Within r2SCAN, FrAuH3 [I4/mmm, no. 139] is found to have a gap slope with pressure of -179 meV/GPa, a calculated gap slope with log volume of 2.42 eV, a calculated least direct gap slope with log volume of 2.20 eV and a hydrostatic bulk modulus of 13.5 GPa.
Within r2SCAN, Zr2Co3Pt [R-3m, no. 166] is found to have a site moments (Zr) of -0.29 μB, a site moments (Co) of 1.63 μB and a site moments (Pt) of -0.05 μB.